First-principles data

Ti(C6H6)2 adsorbed on Si-terminated C54-TiSi2(111); rev-vdW-DF2; shortest Ti–Si bond length between adsorbate and surface 2.89 Å; longest Ti-C bond length in the adsorbate 2.37 Å; max. C-C bond length (adsorbate) 1.42 Å